Calculated properties

Q: What does scalar-relativistic LDA give for the helium–arsenic neutral-atom pair in isolation (lowest-energy electronic solution found, head-on encounter, energy as ECM) (remark: not checked against measurements)?
A: The distance of closest approach r0 at E = 1000 eV is 0.2315 angstrom and the distance of closest approach r0 at E = 3000 eV is 0.1318 angstrom.

Task: estimate the r²SCAN result for O migration by the interstitial mechanism in PtAl2 in Fm-3m (at the highest saddle for diffusion in three dimensions, O next to 3 Al and 1 Pt).
Answer: ħω of O (softer of two modes perpendicular to the path, fixed host) 39 meV and ħω of O (stiffer of two modes perpendicular to the path, fixed host) 71 meV

Task: estimate the r²SCAN result for an In atom (neighbours O at 2.10, 2.12, 2.14, 2.20 and 2.23 Å; nearest metal Zn at 3.01 Å; 3.61 Å from the defect) at an O vacancy holding one H (charge 0; as H on metal; the missing O was bonded to 1 In, 1 Ga and 1 Zn; nearest metals Ga at 1.7 Å, Zn at 1.9 Å, Zn at 2.9 Å, In at 3.1 Å and In at 3.6 Å) in a-InGaZnO4 (low density, 5.24 g/cc) (remark: not checked against measurements; a learned potential made the glass; it may ionize in a larger cell; this method's Ga and In couplings were 30 to 70% too small in two measured radicals; the isotropic part lacks core polarization).
Answer: isotropic hyperfine constant A_iso of ¹¹⁵In 225 MHz, ¹¹⁵In hyperfine coupling tensor principal component (smallest in magnitude) 224 MHz, principal ¹¹⁵In hyperfine coupling constant of intermediate magnitude 224 MHz and A_max(¹¹⁵In) (hyperfine principal value of largest magnitude) 227 MHz

Task: estimate the r2SCAN+rVV10//rev-vdW-DF2 result for the reaction PO* → O* + P* on Ru(10-15) (remark: the same calculation in rev-vdW-DF2 missed its lab check).
Answer: barrier height from the adsorbed reactant to the transition state 0.62 eV

Q: What does HSE06 on r2SCAN geometries give for an O atom (bonded to 2 In and 1 Ga; 2.89 Å from the defect) at an O vacancy holding two H (charge +2; as one H on metal and a hydroxyl; the missing O was bonded to 3 In; nearest metals In at 2.1 Å, In at 2.5 Å, Zn at 2.8 Å, In at 2.9 Å and Zn at 3.4 Å) in amorphous In-Ga-Zn oxide (In:Ga:Zn = 4:2:3) (remark: such values missed their lab check; a learned potential made the glass)?
A: The ¹⁷O NMR quadrupolar coupling parameter C_Q is 5.39 MHz.

Task: estimate the B3LYP-D4/C-PCM result for the third intermediate in the aqueous cleavage of the Si-N bond of Si(NH2)2(OH)-NHSiH3 (a cluster model of silicon nitride) by H2SO4 (3 further explicit waters, etchant at 1 mol/L, its parts already together, associative path; at this point: adduct).
Answer: length of the Si–N bond to the leaving group 1.727 angstrom

Q: What does r2SCAN+rVV10 on rescaled r2SCAN geometries give for interstitial C diffusion in Ni3Al in #221 (remark: not checked against measurements; run without spin, though r2SCAN would give the crystal moments)?
A: The migration barrier for 3D diffusion without ZPE correction is 2.88 eV and the energy barrier to diffusion in 3D with zero-point vibrational energy from r2SCAN is 2.83 eV.

Q: What does r2SCAN+rVV10 give for the clean TiN(100) surface with an adsorbed Ti_5 cluster (lowest-energy structure found, unreacted with the surface) (remark: this method missed its lab check)?
A: The Eb = [n E_adatom/slab − E_cluster/slab − (n − 1) E_slab]/n is 1.25 eV, the E_(N−1) + E1 − EN (adsorbed clusters and isolated adatom) is 1.31 eV, the formation energy per atom with respect to bulk metal is 0.92 eV, the per-atom atomisation energy of the adsorbed cluster into gas-phase atoms, leaving the clean slab is 3.96 eV and the fragmentation energy into adsorbed clusters of 3 and 2 atoms is 2.30 eV.

Q: What does r2SCAN+rVV10 with HSE06 band edges give for a K atom occupying a W lattice site (K_W) in 2H-WSe2 (best-case growth conditions for incorporation, μ_K = -2.35 eV and μ_W = -1.76 eV with the elemental standard states as zero) (remark: the defect may not keep this charge in a larger cell; an unsure finite-size correction; not checked against measurements)?
A: The defect formation energy ΔHD,q (q = -4, EF = EV) is 10.91 eV.

Task: estimate the r2SCAN + transition-state theory with r2SCAN vibrations result for the Cu adatom on Al/Cu-terminated C2/m CuAl(001) (ideal cut, lowest-energy termination, cell with β = 125°) (remark: this method missed its lab check on pure metals' adatoms).
Answer: log10 of the surface-defect hopping diffusivity in cm²/s at 300 °C, transverse to [0-10] -12.2, log10(δD_s / cm³ s⁻¹) at 100 °C across [0-10], stoichiometric crystal -37.9, log10(δD_s / cm³ s⁻¹) at 300 °C across [0-10], stoichiometric crystal -27.8 and log10(δD_s / cm³ s⁻¹) at 400 °C across [0-10], stoichiometric crystal -25.0

Q: What does transition-state theory on rev-vdW-DF2//r2SCAN+rVV10 give for H2 adsorbed on amorphous SiO2 with 4.1 OH per nm², carrying the product of O-H* + Mo(PhEt)2 → O-Mo(PhEt)(PhEt·H)* (10 Pa gas pressure, 1.45 nm² cell) (remark: not checked against measurements; one patch of a glass that a learned potential made; the precursor's own reaction is doubtful; the slab has a lower form)?
A: The log10(equilibrium coverage) of the molecularly adsorbed species at 250 °C, as a fraction of sites and with reactions neglected is -7.8.

Q: What does HSE06-D3(BJ)//r2SCAN+rVV10 with a ωB97M-V cluster correction give for the etch step (*Si)SiI3 + HCl(g) → *SiH + SiI3Cl(g) (HCl breaking the last Si-Si back bond) on Si(111):H (1 H per top Si) (1.15 nm² surface cell) (remark: not checked against measurements)?
A: The reactant adsorption energy (negative if bound) is -0.23 eV, the ΣE(isolated products) − ΣE(isolated reactants) is -0.19 eV, the energy of the adsorbed products relative to the separated reactants is -0.72 eV and the energy required to desorb the volatile reaction product is 0.53 eV.

Task: estimate the ωB97X-D3(BJ) result for gaseous FeCl2 (name: iron dichloride).
Answer: distance from central Fe to ligand Cl 2.137 angstrom and Cl–Fe–Cl angle 180 deg

Task: estimate the HSE06 on r2SCAN geometries result for a Zn atom (bonded to 4 O; 3.67 Å from the defect) at an O vacancy holding two H (charge 0; as two H on metals; the missing O was bonded to 2 Ga and 1 Zn; nearest metals Ga at 1.8 Å, Zn at 1.9 Å, Ga at 2.2 Å, Zn at 3.2 Å and Ga at 3.2 Å) in amorphous Ga-Zn oxide (Ga:Zn = 1:1) (remark: such values missed their lab check; a learned potential made the glass).
Answer: ⁶⁷Zn quadrupole coupling constant (C_Q) 9.5 MHz

Task: estimate the HSE06 on r2SCAN geometries result for an In atom (neighbours O at 2.07, 2.09, 2.13, 2.13, 2.21 and 2.53 Å; nearest metal Ga at 3.01 Å; 3.4 Å from the defect) at an O vacancy (charge +1; the missing O was bonded to 3 Ga; nearest metals Ga at 1.9 Å, Ga at 2.0 Å, Ga at 2.5 Å, In at 3.2 Å and Ga at 3.3 Å) in amorphous oxide of In and Ga in the atomic ratio 1:2 (remark: not checked against measurements; a learned potential made the glass; it may ionize in a larger cell; this method's Ga and In couplings were 30 to 70% too small in two measured radicals; the isotropic part lacks core polarization; this form is never the stable one in HSE06).
Answer: isotropic hyperfine constant A_iso of ¹¹⁵In 90.0 MHz, ¹¹⁵In hyperfine coupling tensor principal component (smallest in magnitude) 88.0 MHz, principal ¹¹⁵In hyperfine coupling constant of intermediate magnitude 89.0 MHz and A_max(¹¹⁵In) (hyperfine principal value of largest magnitude) 93.0 MHz

Task: estimate the binary-encounter-Bethe (BEB) theory on Hartree-Fock orbitals with an ωB97M-V threshold result for gaseous TiEtCl3 (name: trichloro(ethyl)titanium) (remark: not checked against measurements; Hartree-Fock's electronic state may differ from DFT's).
Answer: Maxwellian-averaged ionization rate coefficient at an electron temperature of 2 eV 2.3e-16 m³/s, Maxwellian-averaged ionization rate coefficient at an electron temperature of 3 eV 2.4e-15 m³/s, Maxwellian-averaged ionization rate coefficient at an electron temperature of 5 eV 1.9e-14 m³/s and Maxwellian-averaged ionization rate coefficient at an electron temperature of 10 eV 1.1e-13 m³/s